Simulation summary

Within DFT (r2SCAN), substitutional Al on the Sc site at the Σ5 (310)[001] symmetric tilt grain boundary in L1₂-ordered Al$_3$Sc (occupying an Sc lattice site 0.4 Å away from the interface plane, one antisite in 1.06 nm²) (remark: not checked against measurements) is found to have a solute binding energy relative to a substitutional site in bulk Al$_3$Sc, negative if bound of -0.94 eV. MoO2Br2 adsorbed on Mo(110) precovered with 10.7 Si per nm² (1.12 nm² cell) was studied in optB88-vdW//rev-vdW-DF2 (remark: the same calculation in rev-vdW-DF2 missed its lab check on clean surfaces; an adsorbed state may be short-lived; it may split as it lands), where its change in adsorption energy relative to the clean surface (positive = weaker binding) equals 3.06 eV. OsSiTi [Ima2] (relaxed using the r2SCAN functional, c the shortest axis and b the longest) was studied in DFT (r2SCAN), where its average Fermi velocity equals 2.98 ×10⁵ m/s. The reaction O-H* + HfCp(NMe2)3 → O-Hf(C5H5)(NMe2)2* + HNMe2 (HfCp(NMe2)3 = (cyclopentadienyl)tris(dimethylamido)hafnium) at a full inhibitor layer of aniline (bound by aniline + OH* → C6H6N* + H2O; 4.2 per nm²), less one molecule per cell, on amorphous HfO$_2$ with 6.7 OH/nm² (1.19 nm² of surface per supercell) was studied in rev-vdW-DF2//r2SCAN+rVV10 (remark: not checked against measurements; a surface atom is drawn up, over an unknown barrier; one patch of a glass that a learned potential made), where its ΔE$_{rxn}$ (separated reactants → adsorbed products) equals 0.34 eV and its overall reaction energy, separated reactants to separated products equals 0.34 eV. Within HSE06-D3(BJ)//r2SCAN+rVV10, the reaction Cl* + H* → HCl(g) (recombinative desorption) at facing atoms of two dimer rows (Ge-Cl and Ge-H) on otherwise clean Si(001)-(2×1) surface (slab model with a 2.36 nm² lateral cell) (remark: r2SCAN+rVV10 missed its lab check on barriers; a state with two lone dangling bonds may have a lower, spin-polarized form) is found to have a reaction barrier of 1.47 eV, a reverse activation energy from the adsorbed products of 0.19 eV and an E$_a$,overall incl. desorption (largest energy increase from any state to a later one) of 1.70 eV. Within ωB97M-V/SMD//B3LYP-D4 with no outer waters, the aqueous conversion of [Zn(NCS)(H2O)5]⁺ (octahedral, singlet, ligand bound by 1 N) to [Zn(NCS)(H2O)3]⁺ (tetrahedral, singlet, ligand bound by 1 N) (balanced by liquid water; ligand, in any protonation state: thiocyanate) (remark: not checked against measurements) is found to have a standard Gibbs energy change (ΔG°, 25 °C) of 13.6 kJ mol⁻¹. Within PBEsol on r2SCAN geometries, Rh substituted at the Ru position in non-crystalline Ru$_{46}$W$_{28}$N$_{26}$ (mean across local environments, one per site) (remark: not checked against measurements; a learned potential made the glass; only 2 sites gave a value) is found to have an E$_{sub}$ with μ_Rh and μ_Ru set to the bulk elements of -0.03 eV. the P-4m2 phase of Si$_3$Ge with antimony substituted for 6.25% of its germanium atoms (7.5×10²⁰ dopants per cm³) (periodically doped ordered alloy, neutral impurities, r2SCAN cell parameters from before doping, excluding SOC) was studied in LAK on r2SCAN geometries (remark: the same calculation in HSE06 missed its lab check), where its optical mass for the same number of electrons added to the frozen bands of the undoped host equals 0.456 m0 and its ħω_p (unscreened, undoped host in the RBA, equal electron density) equals 1.51 eV. polar orthorhombic (Pca21) HfO2 with Ni on 9.38% of the cation sites and compensating vacancies on 4.69% of the O sites (stress-free, one quasi-random Hf29Ni3O61 cell, uniform polarization reversal through the tetragonal structure) was studied in HSE06 on r2SCAN+rVV10 geometries (remark: an electronic state is unsure), where its calculated band gap E$_g$ (at the transition state) equals 4.01 eV. wurtzite AlN co-doped with Mg (8.33% of cation sites) and Ge (8.33% of cation sites) (zero stress, one Al$_{40}$Mg$_4$Ge$_4$N$_{48}$ special quasirandom structure (SQS)) was studied in DFT (r2SCAN) (remark: the same calculation in r2SCAN+rVV10 missed its lab check), where its ε$_{xx}$^∞ (x ⊥ c) equals 4.30 and its ε$_∞$ parallel to c equals 4.50. Within PBEsol (partly with r2SCAN force constants) + T-matrix and Boltzmann transport, Li at an interstitial site in GaInO$_4$Zn [R3m] (ordered host, 1×10²⁰ defects per cm³ in charge state +1, excluding free-carrier scattering) (remark: the same calculation in r2SCAN missed its lab check on dopants that give free carriers; the defect's scattering is probably a little low; the real, disordered material conducts heat much less well) is found to have a phonon thermal conductivity normal to the c-axis at 300 K of 22.0 W/m·K and a lattice thermal conductivity along the c axis at 300 K of 17.3 W/m·K. Within LAK on r2SCAN geometries, an O atom (bonded to 2 Ga and 1 Zn; 3.27 Å from the defect) at interstitial H (charge -1; as a hydroxyl; nearest metals Ga at 2.4 Å, Ga at 2.4 Å, Ga at 2.5 Å, In at 2.7 Å and In at 2.9 Å) in amorphous In-Ga-Zn oxide (In:Ga:Zn = 1:4:1) (remark: such values missed their lab check; a learned potential made the glass; metals trap two of the electrons, and in HSE06 such forms are almost never as stable as charge +1; includes a lasting rearrangement of the glass) is found to have a C_Q (e²qQ/h) of ¹⁷O of 4.73 MHz. the reaction SiCl3I* → SiCl3* + I* on tetragonal WSi2(112) was studied in non-spin-polarized r2SCAN+rVV10//rev-vdW-DF2 (remark: the same calculation in rev-vdW-DF2 missed its lab check; these minima needn't be the lowest), where its E$_{TS}$ − E$_{min}$, with min the local minimum just before the transition state equals 0.411 eV and its E$_{TS}$ − E(local minimum just after the TS) equals 2.144 eV. Within r2SCAN-D4/SMD//B3LYP-D4, the reaction HF + InCl2(PH2)(H2O) → PH3 + InFCl2(H2O) in aqueous solution (undissociated solutes at 1 mol L⁻¹ in pure water, no explicit solvent molecules) (remark: checked against only a few measurements; the continuum hydrates HF too weakly) is found to have a Gibbs free energy of reaction at 25 °C of -4.0 kJ mol⁻¹. Within DFT (r2SCAN), SrOs2P2 [I4/mmm] (r2SCAN structure) is found to have a Sharvin conductance per unit area through the (001) plane of 0.296 ×10¹⁵ S/m², a Sharvin conductance per unit area through the (100) plane of 0.400 ×10¹⁵ S/m², a Sharvin conductance per unit area through the (110) plane of 0.383 ×10¹⁵ S/m², a Sharvin conductance per unit area through the (101) plane of 0.394 ×10¹⁵ S/m² and a Sharvin conductance per unit area through the (111) plane of 0.378 ×10¹⁵ S/m². Within PBE0-D3(BJ)//ωB97X-D3(BJ), the reactant complex of the gas-phase reaction Ru(chd)(CO)2 + SiH(OSiH3)3 → RuH(Si(OSiH3)3)(chd)(CO)2 (singlet; second reactant: a molecular model of a hydride; surface modeled: silica; chd: 1,3-cyclohexadiene) (remark: not checked against measurements) is found to have a 298 K enthalpy referenced to the isolated reactants of -59.4 kJ mol⁻¹. SbO$_2$(OH)⁺ → SbO(OH)⁺ + O (gas phase) was studied in ωB97M-V//ωB97X-D3(BJ) (remark: not checked against measurements; unsure, as CCSD(T) disagrees), where its fragmentation energy at 0 K equals 0.90 eV. the aqueous half-reaction [Cu(CHN4)(H2O)4]⁺ + e⁻ ⇌ [Cu(CHN4)(H2O)2] + 2 H2O (ligand, in any protonation state: tetrazolate) was studied in ωB97M-V/C-PCM//B3LYP-D4 with no outer waters and a literature proton hydration energy (remark: the same calculation in ωB97M-V/SMD missed its lab check; a structure keeps a stray imaginary mode), where its standard redox potential (vs. SHE) equals 0.85 V. Within dielectric-dependent r2SCAN hybrid on r2SCAN geometries, the 30-degree Shockley partial in C [Fd-3m] (Burgers vector 1/6⟨112⟩, line along ⟨110⟩, glide plane (111), core structure: shuffle set, without the glide set's core column, dipole array with cores 12 Å apart) (remark: not checked against measurements) is found to have an E$_{core}$ + E$_{el}$ + E$_{SF}$ per unit length of dislocation of 2.914 eV/Å. Within PBEsol ΔSCF on r2SCAN+rVV10 geometries, an N atom (bonded to 3 W of the surface) of reacted NF3 (split into N (on W) and 3 × F (on W)) on pristine W(110) (adsorbed at an areal density of 0.88/nm²) (remark: not checked against measurements; other products may be lower) is found to have a N 1s BE shift from N with 3 bonded F neighbors in NF$_3$ vapor (WF of the adsorbate-free surface added) of -12.63 eV. Within PBE0-D3(BJ)//ωB97X-D3(BJ), the gas-phase dissociative electron attachment e⁻ + SnBrI2 → SnI2⁻ + Br (remark: not checked against measurements) is found to have a thermochemical reaction threshold ΔE(0 K) of -0.21 eV. Within optB88-vdW//rev-vdW-DF2, the elementary step AlI$_2$* → AlI* + I* at the Al/Ir-terminated (110) surface of IrAl (remark: the same calculation in rev-vdW-DF2 missed its lab check; DFT didn't follow the whole path) is found to have an activation energy (E$_a$) relative to the adsorbed reactant state of 0.17 eV. Within PBE0-D3(BJ), the gas-phase reaction Zr(iBu)Cl3 → ZrHCl3 + Me2C=CH2 is found to have a magnitude of the imaginary vibrational frequency at the first-order saddle point of 202 cm⁻¹, a d(C-H) of the breaking bond in the transition state of 1.863 angstrom, a d(Zr-C) of the breaking bond in the transition state of 2.470 angstrom and a Zr···H separation in the TS structure for the nascent bond of 1.836 angstrom. Within harmonic transition-state theory on r2SCAN+rVV10//rev-vdW-DF2, the reaction Mo((CH3)3CN)2* → Mo((CH3)3CN)* + (CH3)3CN* on Si-terminated hexagonal MoSi2(10-11) (remark: the same calculation in rev-vdW-DF2 missed its lab check on barriers) is found to have a log10 of the rate constant of the forward reaction in s⁻¹ at 200 °C of 6.0, a log10 of the rate constant of the forward reaction in s⁻¹ at 300 °C of 7.3, a log10 of the rate constant of the forward reaction in s⁻¹ at 400 °C of 8.2 and a log10 of the reverse rate constant in s⁻¹ at 300 °C, per site at unit coverages of 3.2. the Al adatom on Al/Pt-terminated fluorite PtAl2(110) (ideal cut) was studied in DFT (PBEsol) (remark: the same calculation in r2SCAN missed its lab check on pure metals' adatoms; this ideal face wouldn't be stable in equilibrium), where its diffusion barrier E$_m$ along [-110] equals 0.80 eV and its E$_{m⊥}$, migration barrier perpendicular to the [-110] direction equals 1.66 eV. Within rev-vdW-DF2, the band of the bend of SiH bonded to B and two Si (mixed with the rock of BH2 bonded to Ge and Si; one mode per cell) at the reacting site after the step BH3(g) → BH2* + H* (at the two atoms of one dimer (bare Si and bare Ge)) on H/Si(001)-(2×1) (fully covered apart from the reacting sites) (computational cell 2.4 nm² in area) (remark: not checked against measurements; the product may have lower forms) is found to have an IR intensity per cell with the field normal to the surface of 0.0 km/mol. A vacancy of O in HfSiO4 [I41/amd] (charge +1, spin 1/2, about Cs symmetry, nucleus: Si with 3 O at 1.61 Å, with the most spin) was studied in hybrid DFT (HSE06) (remark: this charge is never the stable one), where its spin-up minus spin-down electron count in the atom's Voronoi cell equals 0.533 electrons, its integrated s spin density inside the atomic PAW sphere equals 0.058 electrons, its local p-channel spin population (PAW-sphere projection) equals 0.114 electrons and its d-orbital spin population in the atom's PAW sphere equals 0.026 electrons. the gas-phase dissociation InH2(NMe2) → InH(NMe2) + H was studied in r2SCAN-D4//ωB97X-D3(BJ) (remark: not checked against measurements), where its BDE at 0 K equals 2.93 eV. a CoAl/Hf$_{0.5}$Zr$_{0.5}$O$_2$/CoAl capacitor (polar Pca2_1 (001) film, (110) electrodes, short-circuited) (8 cation planes thick, ordered alloy, CsCl-type CoAl strained to fit the film, abrupt single-domain model, polarization counted from cubic fluorite, planes counted from the interface that the polarization points away from) was studied in r2SCAN+rVV10 (remark: not checked against measurements; the electrode is strained by up to 6.9%), where its PDOS of cation plane 1 at the Fermi level equals 0.031 per eV per cation, its PDOS of cation plane 2 at the Fermi level equals 0.0021 per eV per cation, its PDOS of cation plane 3 at the Fermi level equals 9.5e-05 per eV per cation, its PDOS of cation plane 4 at the Fermi level equals 9.1e-06 per eV per cation, its PDOS of cation plane 5 at the Fermi level equals 2.5e-05 per eV per cation and its PDOS of cation plane 6 at the Fermi level equals 0.00036 per eV per cation. polar orthorhombic (Pca21) Hf0.5Zr0.5O2 with Zn on 3.12% of the cation sites and compensating vacancies on 1.56% of the O sites ((001) film at 0% biaxial strain, one quasi-random Zr16Hf15ZnO63 cell, single domain, axis 1 the long one and 3 along the polarization as counted from fluorite) was studied in DFT (PBEsol) (remark: not checked against measurements), where its stiffness tensor element c$_{11}$ equals 354 GPa, its stiffness tensor element c$_{22}$ equals 369 GPa, its stiffness tensor element c$_{33}$ equals 370 GPa, its stiffness tensor element c$_{23}$ equals 125 GPa, its stiffness tensor element c$_{13}$ equals 111 GPa and its stiffness tensor element c$_{12}$ equals 138 GPa. the [Pt(NO$_3$)(H$_2$O)$_3$]⁺ cation in water (square planar, singlet, ligand bound by 1 O; ligand, in any protonation state: nitrate) was studied in B3LYP-D4/C-PCM with no outer waters, where its O–H bond length of the H with the most positive partial charge equals 0.976 angstrom, its zero point energy E$_{ZP}$ equals 247.0 kJ mol⁻¹ and its number of atoms directly bonded to the platinum atom equals 4. Within ωB97M-V/SMD//B3LYP-D4, the reaction of HCl with GaCl$_2$(AsH$_2$)(H$_2$O) in water to give AsH$_3$ and GaCl$_3$(H$_2$O) (solutes in molecular (undissociated) form, 1 M in pure water, implicit solvation only) (remark: checked against only a few measurements) is found to have a Gibbs free energy of reaction at 25 °C of -54.8 kJ mol⁻¹ and an electronic energy of reaction of -50.6 kJ mol⁻¹.